1. cubic OsSi (osmium monosilicide) (space group Pm3̄m, no. 221), isolated 3.09 nm thick (100) slab, 21-layer slab, Si-terminated on both sides: RPBE on rescaled r2SCAN geometries (remark: functionals differ widely on its moments) max. site magnetic moment 0.00 Bohr magnetons
2. amorphous indium-zinc oxide (1:1 In:Zn), O atom (neighbours Zn at 1.92 Å (which has 3 O), In at 2.21 Å (6 O), In at 2.22 Å (5 O), In at 2.48 Å (4 O); 2.47 Å from the defect) at an O vacancy holding one H (charge +1; as H on metal; the missing O was bonded to 1 In and 2 Zn; nearest metals Zn at 1.8 Å, In at 2.1 Å, Zn at 2.4 Å, Zn at 3.4 Å and Zn at 3.5 Å): LAK ΔSCF on r2SCAN geometries (remark: not checked against measurements; a learned potential made the glass; the structure isn't a minimum in HSE06; without the cell's charged background, about 0.2 eV higher per unit of positive charge) O 1s core-level shift (CLS) from the mean O binding energy in the pristine film 0.14 eV
3. gaseous MoF2Cl, name: chlorodifluoromolybdenum: binary-encounter-Bethe (BEB) theory on G0W0 levels//ωB97X-D3(BJ) (remark: not checked against measurements) total ionisation cross section σ_ion for 70 eV electrons 10.3 Å², total ionisation cross section σ_ion for 100 eV electrons 10.4 Å², total ionisation cross section σ_ion for 200 eV electrons 8.74 Å², total ionisation cross section σ_ion for 500 eV electrons 5.42 Å², total ionisation cross section σ_ion for 1000 eV electrons 3.36 Å²
4. acetylacetone (enol) adsorbed on AlN(10-10), with one NH2 on each top Al and one H on each top N, coverage 1.08 per nm², reacted: split into C5H7O2 (unbound) and H (on N), 1 O-H bond opened: rev-vdW-DF2//r2SCAN+rVV10 (remark: not checked against measurements; other products may be lower) reaction energy for chemisorption from the gas, with reaction at the surface (negative = exothermic) -1.06 eV